[r²SCAN+rVV10] Pu3I7Br (space group P3m1): ΔEf = -1.47 eV/atom